Calculations on tetragonal ZrO2 (P42/nmc) (-3% biaxial strain relative to the polar phase's (011) plane, lowest-energy orientation for this phase) with DFT-LDA (remark: the same calculation in r2SCAN+rVV10 missed its lab check) yield a total energy relative to the ferroelectric orthorhombic (Pca2_1) film of -33.8 meV per formula unit.

Calculations on tetragonal Hf0.5Zr0.5O2 (P42/nmc) (lattice-matched to the polar phase's (011) plane under +1% biaxial strain, own minimum-energy orientation, cation disorder from a single Hf16Zr16O64 SQS) with DFT (PBEsol) (remark: the same calculation in r2SCAN+rVV10 missed its lab check) yield a total energy relative to the ferroelectric orthorhombic (Pca2_1) film of 60.6 meV per formula unit.

With DFT-LDA, we obtain for Gd-doped antipolar orthorhombic Pbca HfO2 with 12.5% Gd on the cation sites and 3.12% charge-compensating O vacancies on the O sites (lattice-matched to the polar phase's (111) plane under -2% biaxial strain, own minimum-energy orientation, cation disorder from a single Hf28Gd4O62 SQS) (remark: not checked against measurements) a total energy relative to the ferroelectric orthorhombic (Pca2_1) film of 3.4 meV per formula unit.

Calculations on P21/c Hf0.5Zr0.5O2 with 6.25% of the cations replaced by Sr, charge-balanced by O vacancies at 3.12% site concentration (lattice-matched to the polar phase's (001) plane under 0% biaxial strain, own minimum-energy orientation, cation disorder from a single Hf15Zr15Sr2O62 SQS) with HSE06 on r2SCAN+rVV10 geometries (remark: not checked against measurements) yield a total energy relative to the ferroelectric orthorhombic (Pca2_1) film of -31.4 meV per formula unit.

With DFT (PBEsol), we obtain for Y-doped antipolar orthorhombic Pbca HfO2 with 6.25% Y on the cation sites and 1.56% charge-compensating O vacancies on the O sites (lattice-matched to the polar phase's (001) plane under +2% biaxial strain, own minimum-energy orientation, cation disorder from a single Hf30Y2O63 SQS) (remark: not checked against measurements) a total energy relative to the ferroelectric orthorhombic (Pca2_1) film of -19.3 meV per formula unit.

With DFT (PBEsol), we obtain for monoclinic (P21/c) Hf0.5Zr0.5O2 with Ba on 6.25% of the cation sites and compensating vacancies on 3.12% of the O sites (clamped to the polar phase's (111) plane at 0% biaxial strain, in its own lowest orientation, one quasi-random Hf15Zr15Ba2O62 cell) (remark: not checked against measurements) a total energy relative to the ferroelectric orthorhombic (Pca2_1) film of 56.2 meV per formula unit.

With DFT-LDA, we obtain for Al-substituted polar orthorhombic HfO2 with Al on 12.5% of cation sites and 3.12% of the O sites vacant to compensate it (lattice-matched to the polar phase's (001) plane under 0% biaxial strain, own minimum-energy orientation, cation disorder from a single Hf28Al4O62 SQS) (remark: not checked against measurements; a more distorted form of the stress-free polar phase is lower) a total energy relative to the ferroelectric orthorhombic (Pca2_1) film of 0.0 meV per formula unit.

Calculations on tetragonal (P42/nmc) ZrO2 with Er on 6.25% of the cation sites and compensating vacancies on 1.56% of the O sites (clamped to the polar phase's (001) plane at +2% biaxial strain, in its own lowest orientation, one quasi-random Zr30Er2O63 cell) with HSE06 on r2SCAN+rVV10 geometries (remark: the same calculation in r2SCAN+rVV10 missed its lab check; the tetragonal cell is distorted, and is tetragonal only on average) yield a total energy relative to the ferroelectric orthorhombic (Pca2_1) film of -5.5 meV per formula unit.

Calculations on tetragonal P42/nmc HfO2 with Y substituting 12.5% of the cation sites and charge-compensating vacancies on 3.12% of the O sites (lattice-matched to the polar phase's (001) plane under -2% biaxial strain, own minimum-energy orientation, cation disorder from a single Hf28Y4O62 SQS) with r2SCAN meta-GGA (remark: the same calculation in r2SCAN+rVV10 missed its lab check; the tetragonal cell is distorted, and is tetragonal only on average) yield a total energy relative to the ferroelectric orthorhombic (Pca2_1) film of -7.2 meV per formula unit.

With DFT-LDA, we obtain for (Y, Ta) co-doped monoclinic Hf0.5Zr0.5O2 (P21/c) with 6.25% Y and 6.25% Ta on the cation sites (lattice-matched to the polar phase's (001) plane under -2% biaxial strain, own minimum-energy orientation, cation disorder from a single Hf14Zr14Y2Ta2O64 SQS) (remark: not checked against measurements) a total energy relative to the ferroelectric orthorhombic (Pca2_1) film of -26.3 meV per formula unit.

With DFT-LDA, we obtain for La-doped antipolar orthorhombic Pbca Hf0.5Zr0.5O2 with 12.5% La on the cation sites and 3.12% charge-compensating O vacancies on the O sites (lattice-matched to the polar phase's (001) plane under +2% biaxial strain, own minimum-energy orientation, cation disorder from a single Hf14Zr14La4O62 SQS) (remark: not checked against measurements; the polar phase is strongly distorted) a total energy relative to the ferroelectric orthorhombic (Pca2_1) film of -12.5 meV per formula unit.

With DFT (PBEsol), we obtain for tetragonal P42/nmc HfO2 with Gd substituting 6.25% of the cation sites and charge-compensating vacancies on 1.56% of the O sites (lattice-matched to the polar phase's (001) plane under +1% biaxial strain, own minimum-energy orientation, cation disorder from a single Hf30Gd2O63 SQS) (remark: the same calculation in r2SCAN+rVV10 missed its lab check; the tetragonal cell is distorted, and is tetragonal only on average) a total energy relative to the ferroelectric orthorhombic (Pca2_1) film of 5.4 meV per formula unit.

With r2SCAN meta-GGA, we obtain for Ba-substituted polar orthorhombic ZrO2 with Ba on 6.25% of cation sites and 3.12% of the O sites vacant to compensate it (lattice-matched to the polar phase's (001) plane under +2% biaxial strain, own minimum-energy orientation, cation disorder from a single Zr30Ba2O62 SQS) (remark: not checked against measurements) a total energy relative to the ferroelectric orthorhombic (Pca2_1) film of -16.9 meV per formula unit.

With r2SCAN+rVV10, we obtain for Ba-substituted polar orthorhombic HfO2 with Ba on 6.25% of cation sites and 3.12% of the O sites vacant to compensate it (lattice-matched to the polar phase's (001) plane under -2% biaxial strain, own minimum-energy orientation, cation disorder from a single Hf30Ba2O62 SQS) (remark: not checked against measurements) a total energy relative to the ferroelectric orthorhombic (Pca2_1) film of -22.5 meV per formula unit.

With r2SCAN+rVV10, we obtain for Ca-substituted polar orthorhombic ZrO2 with Ca on 6.25% of cation sites and 3.12% of the O sites vacant to compensate it (lattice-matched to the polar phase's (001) plane under +2% biaxial strain, own minimum-energy orientation, cation disorder from a single Zr30Ca2O62 SQS) (remark: not checked against measurements; the polar phase is strongly distorted) a total energy relative to the ferroelectric orthorhombic (Pca2_1) film of -17.6 meV per formula unit.

With r2SCAN+rVV10, we obtain for antipolar o-Hf0.5Zr0.5O2 (Pbca) with uncompensated V_O on 3.12% of O sites (lattice-matched to the polar phase's (111) plane under 0% biaxial strain, own minimum-energy orientation, cation disorder from a single Hf16Zr16O62 SQS) (remark: not checked against measurements) a total energy relative to the ferroelectric orthorhombic (Pca2_1) film of -18.1 meV per formula unit.

With r2SCAN+rVV10, we obtain for tetragonal P42/nmc Hf0.5Zr0.5O2 with Sr substituting 3.12% of the cation sites and charge-compensating vacancies on 1.56% of the O sites (lattice-matched to the polar phase's (001) plane under -3% biaxial strain, own minimum-energy orientation, cation disorder from a single Zr16Hf15SrO63 SQS) (remark: this method missed its lab check) a total energy relative to the ferroelectric orthorhombic (Pca2_1) film of 13.0 meV per formula unit.

Calculations on monoclinic (P21/c) ZrO2 with Sn on 6.25% of the cation sites (clamped to the polar phase's (111) plane at 0% biaxial strain, in its own lowest orientation, one quasi-random Zr30Sn2O64 cell) with DFT (PBEsol) (remark: not checked against measurements; the monoclinic phase is strongly distorted) yield a total energy relative to the ferroelectric orthorhombic (Pca2_1) film of 23.8 meV per formula unit.

Calculations on tetragonal (P42/nmc) ZrO2 with Be on 3.12% of the cation sites and compensating vacancies on 1.56% of the O sites (clamped to the polar phase's (111) plane at +2% biaxial strain, in its own lowest orientation, one quasi-random Zr31BeO63 cell) with DFT-LDA (remark: the same calculation in r2SCAN+rVV10 missed its lab check; the tetragonal cell is distorted, and is tetragonal only on average) yield a total energy relative to the ferroelectric orthorhombic (Pca2_1) film of -26.2 meV per formula unit.

With r2SCAN meta-GGA, we obtain for Hf0.5Zr0.5O2:(La,Ta) in the polar Pca2₁ phase, on 6.25% and 6.25% of cation sites respectively (lattice-matched to the polar phase's (001) plane under 0% biaxial strain, own minimum-energy orientation, cation disorder from a single Hf14Zr14La2Ta2O64 SQS) (remark: not checked against measurements) a total energy relative to the ferroelectric orthorhombic (Pca2_1) film of 0.0 meV per formula unit.

Calculations on monoclinic HfO2 (P21/c) with uncompensated O vacancies on 3.12% of O sites (pseudomorphic to the polar phase's (111) plane biaxially strained by +2%, adopting its own minimum-energy orientation, Hf32O62 cell) with HSE06 on r2SCAN+rVV10 geometries (remark: not checked against measurements) yield a total energy relative to the ferroelectric orthorhombic (Pca2_1) film of 4.5 meV per formula unit.

Calculations on polar orthorhombic (Pca21) ZrO2 with Ce on 12.5% of the cation sites (lattice-matched to the polar phase's (111) plane under +2% biaxial strain, own minimum-energy orientation, cation disorder from a single Zr28Ce4O64 SQS) with r2SCAN+rVV10 (remark: not checked against measurements) yield a total energy relative to the ferroelectric orthorhombic (Pca2_1) film of 0.0 meV per formula unit.

Calculations on tetragonal P42/nmc ZrO2 with Y substituting 12.5% of the cation sites and charge-compensating vacancies on 3.12% of the O sites (lattice-matched to the polar phase's (001) plane under -2% biaxial strain, own minimum-energy orientation, cation disorder from a single Zr28Y4O62 SQS) with HSE06 on r2SCAN+rVV10 geometries (remark: the same calculation in r2SCAN+rVV10 missed its lab check; a more distorted form of the stress-free polar phase is lower) yield a total energy relative to the ferroelectric orthorhombic (Pca2_1) film of -53.0 meV per formula unit.

With DFT-LDA, we obtain for P21/c ZrO2 with 6.25% of the cations replaced by La, charge-balanced by O vacancies at 1.56% site concentration (lattice-matched to the polar phase's (001) plane under +3% biaxial strain, own minimum-energy orientation, cation disorder from a single Zr30La2O63 SQS) (remark: not checked against measurements) a total energy relative to the ferroelectric orthorhombic (Pca2_1) film of -73.5 meV per formula unit.